Relaxed structures from a DFT study of an ordered alloy with Ge on 1 of 8 In sites in InP (F-43m); neutral In7GeP8 cell of symmetry F-43m, in shear on (111) along [11-2]

They can include metastable forms, forms that only their symmetry keeps from distorting, and reference structures, such as a clean host or a free molecule. Many lattices were held, and may come from another functional.

The crystal with its guest (In7GeP8), relaxed in RPBE with its shear strain held at 38.5% and its other strains free:
{"group": "Cm", "cell": {"a": 13.563, "b": 8.722, "c": 9.328, "beta": 133.13}, "sites": [["Ge", "2a", 0.4994, 0.5, 0.0084], ["In", "2a", 0.0004, 0, 0.509], ["In", "2a", 0.0008, 0.5, 0.5281], ["In", "2a", 0.5, 0, 0.0013], ["In", "4b", 0.2434, 0.2549, 0.5019], ["In", "4b", 0.257, 0.2446, 0.0168], ["P", "2a", 0.2338, 0, 0.3468], ["P", "2a", 0.2463, 0.5, 0.3528], ["P", "2a", 0.2533, 0, 0.8606], ["P", "2a", 0.2659, 0.5, 0.881], ["P", "4b", 0.0001, 0.2553, 0.3747], ["P", "4b", 0.4996, 0.266, 0.8627]]}

The crystal with its guest (In7GeP8), relaxed in RPBE with its shear strain held at 35% and its other strains free:
{"group": "Cm", "cell": {"a": 13.653, "b": 8.722, "c": 9.559, "beta": 134.32}, "sites": [["Ge", "2a", 0.5, 0.5, 0.0124], ["In", "2a", 0.0004, 0, 0.5026], ["In", "2a", 0.4998, 0, 0.0006], ["In", "2a", 0.5, 0, 0.5238], ["In", "4b", 0.2452, 0.2559, 0.5021], ["In", "4b", 0.255, 0.2445, 0.0123], ["P", "2a", 0.2373, 0, 0.3542], ["P", "2a", 0.2481, 0.5, 0.3559], ["P", "2a", 0.2518, 0, 0.8607], ["P", "2a", 0.2625, 0.5, 0.8792], ["P", "4b", 0.0001, 0.2559, 0.3727], ["P", "4b", 0.4999, 0.2664, 0.8682]]}
